Computed values

HSE06 predicts that Hf on Al's site next to a vacancy of Al in theta-Al2O3 (space group C2/m) (charge 0, spin 1, on the Al site with 4 O at a mean 1.77 Å and the Al site with 4 O at a mean 1.77 Å, about Cs symmetry, nucleus: O with 3 Al at 1.77 to 1.89 Å, 2.49 Å from the atom with the most spin, mean of 2 alike) (remark: the ground state is unsure) has a smallest-magnitude principal value of the ¹⁷O hyperfine tensor of -4.06 MHz, an intermediate-magnitude principal value of the ¹⁷O hyperfine tensor of -4.08 MHz, a ¹⁷O principal hyperfine coupling constant (largest in magnitude) of -29.7 MHz and an A<sub>iso</sub>^core(¹⁷O) of 6.95 MHz.
HSE06 gives a W<sub>Hf</sub>-La<sub>Hf</sub> pair in monoclinic HfO<sub>2</sub> (charge -2, spin 3/2, about C1 symmetry, nucleus: O with 1 Hf at 2.02 Å, 1 W at 2.03 Å and 1 La at 2.24 Å, 2.03 Å from the atom with the most spin) a smallest-magnitude principal value of the ¹⁷O hyperfine tensor of 0.68 MHz, an intermediate-magnitude principal value of the ¹⁷O hyperfine tensor of -0.91 MHz, a ¹⁷O principal hyperfine coupling constant (largest in magnitude) of 5.27 MHz and an A<sub>iso</sub>^core(¹⁷O) of 1.73 MHz.
HSE06 predicts that a Nb<sub>Zr</sub> center in monoclinic O<sub>2</sub>Zr (charge 0, spin 1/2, about C1 symmetry, nucleus: O with 1 Nb at 2.05 Å and 2 Zr at 2.05 to 2.17 Å, 2.05 Å from the atom with the most spin) has a smallest-magnitude principal value of the ¹⁷O hyperfine tensor of -4.54 MHz, an intermediate-magnitude principal value of the ¹⁷O hyperfine tensor of 5.65 MHz, a ¹⁷O principal hyperfine coupling constant (largest in magnitude) of 6.38 MHz and an A<sub>iso</sub>^core(¹⁷O) of 0.98 MHz.
HSE06 gives Al on Si's site next to Ga on Si's site in α-quartz SiO2 (space group P3221) (charge -1, spin 1/2, about C1 symmetry, nucleus: O with 1 Al at 1.82 Å and 1 Ga at 1.90 Å, with the most spin) a smallest-magnitude principal value of the ¹⁷O hyperfine tensor of 85.6 MHz, an intermediate-magnitude principal value of the ¹⁷O hyperfine tensor of 87.8 MHz, a ¹⁷O principal hyperfine coupling constant (largest in magnitude) of -316 MHz and an A<sub>iso</sub>^core(¹⁷O) of 113 MHz.